First-principles data

Ge substituting for Al (14-fold site) in V<sub>2</sub>Al<sub>3</sub> intermetallic (No. 12) (11.1% Ge-doped) was studied in r2SCAN meta-GGA, where its cell length a equals 9.066 angstrom, its unit-cell edge length b equals 3.410 angstrom, its unit-cell parameter c equals 6.370 angstrom, its ⟨d<sub>NN</sub>⟩ (dopant site, 14-fold coordination) equals 2.854 angstrom and its lattice volume change on a per-atom basis equals -0.550 %.

the scandium titanium tin nitride Sc<sub>2</sub>TiSnN (No. 123) was studied in r²SCAN+rVV10, where its average DOS within approximately ±0.4 eV of the Fermi level equals 0.778 states/eV per atom.

Within HSE06 hybrid DFT, the (010) face of vanadium niobium tantalum oxide VNb<sub>2</sub>TaO<sub>8</sub> (No. 44) (10.2 Å slab) (remark: not the ground state) is found to have a calculated energy band gap of 0.00 eV.

The (110) face of BaSrPdAg intermetallic (No. 216) (8.1 Å slab) was studied in r2SCAN meta-GGA, where its E<sub>surf</sub> equals 0.51 J m⁻².

Within WC, La substituting for Sr in BaSrAl<sub>4</sub> intermetallic (No. 216) (1/4 substitution) is found to have an average DOS within approximately ±0.4 eV of the Fermi level of 0.516 states/eV per atom.

Within vdW-DF, Ni substituting for Zn (site 2 of 3) in 6H-zinc(II) sulfide (1/18 substitution) is found to have a total magnetization of the cell of 2 μ_B and a max. atomic spin moment m<sub>s</sub> of 1.308 μ_B.

Within rMS-RPBEl, Cd substituting for Mg in Mg<sub>2</sub>YPd<sub>5</sub> intermetallic (No. 139) (1/8 substitution) (remark: doubtful: it includes the strain energy of another functional's geometry) is found to have a substitution energy E<sub>sub</sub> of 0.63 eV.

The (100) face of BaAgGa<sub>3</sub> intermetallic (No. 107) (6.7 Å slab) was studied in DFT-LDA (remark: doubtful: it includes the strain energy of another functional's geometry), where its E<sub>surf</sub> equals 0.97 J m⁻².

Within DFT-LDA, the (10-10) face of Ba<sub>2</sub>Al intermetallic (No. 189) (7.6 Å slab) is found to have a calculated energy band gap of 0.00 eV.

The (111) face of VPd<sub>3</sub> intermetallic (No. 221) (11.1 Å slab) was studied in r²SCAN+rVV10, where its net spin moment equals 0.43 μB per atom.

InSeO3F (P-1) was studied in r2SCAN meta-GGA (remark: doubtful: it includes the strain energy of another functional's geometry), where its formation energy from the elements equals -1.59 eV per atom.

The (110) face of Sc<sub>2</sub>PdCu intermetallic (No. 123) (6.9 Å slab) was studied in r²SCAN+SOC, where its work function equals 3.48 eV.

The (110) face of Rh<sub>8</sub>Ni intermetallic (No. 139) (5.6 Å slab) was studied in HSE06 hybrid DFT, where its work function equals 4.88 eV.

the calcium manganese iodide Ca<sub>2</sub>MnI<sub>6</sub> (No. 162) was studied in rVV10 (remark: without LO-TO splitting), where its highest phonon wavenumber at q = 0 (without LO–TO splitting) equals 197 cm-1.

Within r²SCAN+rVV10, the (11-20) face of tantalum chromium gallium carbide TaCrGaC (No. 164) (6.0 Å slab) is found to have an average DOS within approximately ±0.2 eV of the Fermi level of 0.436 states/eV per atom, a spin polarization around the Fermi energy of 37.54 % and a max. atomic spin moment m<sub>s</sub> of 2.565 μ_B.

A neutral Ti-on-Sb antisite (next to 10 Ti) in Ti10ZnSb5 (C2) (32-atom cell) was studied in r2SCAN meta-GGA, where its mean outward displacement of first-shell atoms from the defect site equals -0.086 angstrom and its largest host-atom relaxation distance equals 0.212 angstrom.

Cr<sub>4</sub>GeC<sub>2</sub>As (No. 187) was studied in PET-OMat-S (machine-learned potential), where its modulus of rigidity (Hill average) equals 76.64 GPa, its VRH Young's modulus equals 200.6 GPa, its C<sub>11</sub> equals 256.5 GPa, its C<sub>12</sub> equals 123.7 GPa, its C<sub>13</sub> equals 134.2 GPa and its C<sub>33</sub> equals 275.8 GPa.

The (100) face of cadmium mercury telluride Cd<sub>4</sub>HgTe<sub>5</sub> (No. 119) (4.6 Å slab) was studied in DFT (PBEsol), where its E<sub>vac</sub> − E<sub>VBM</sub> equals 5.27 eV.

A neutral C interstitial in Ti3Pt2PdZnIn2 (Amm2) (27-atom cell, from the pure elements) was studied in DFT (PBEsol), where its E<sub>f</sub> equals 1.40 eV.

The (100) face of IrPdZnSn intermetallic (No. 119) (10.3 Å slab) was studied in DFT-LDA, where its average DOS within approximately ±0.2 eV of the Fermi level equals 0.407 states/eV per atom.

Within r²SCAN+SOC, the (10-11) surface of Y4Ir2Pd (R-3m) (8.2 Å film) is found to have an average DOS within approximately ±0.2 eV of the Fermi level of 0.783 states/eV per atom.

SrAu<sub>2</sub>Zn<sub>2</sub> intermetallic (No. 139) was studied in HSE06 hybrid DFT, where its formation energy from the elements equals -0.50 eV per atom.

Within r2SCAN meta-GGA, the (100) face of nickel germanide Ni<sub>5</sub>Ge (No. 65) (7.1 Å slab) is found to have an E<sub>surf</sub> of 2.20 J m⁻².

Cd substituting for Sb in AmSb (americium antimonide) (No. 166) (1/14 substitution) was studied in r2SCAN meta-GGA (remark: doubtful: it includes the strain energy of another functional's geometry), where its substitution energy E<sub>sub</sub> equals 1.92 eV.